DFT results

crystal  space group  case  theory  E_step(unrelaxed) − E_step(relaxed) per step period [meV]  number of missing neighbors within 2.92 Å per step period, in excess of those of the terraces  period along the step edge [Å]  step height h [Å]
Co  P6_3/mmc  [0001] step on the (10-10) surface, monolayer-high step on the unreconstructed (2-1-10) vicinal surface, 3.7 Å wide terraces with closely spaced top two planes, PBEsol minimum-energy edge termination with 7-fold coordinated Co as its least coordinated atom  GGA-PBEsol  52  3  3.96  2.13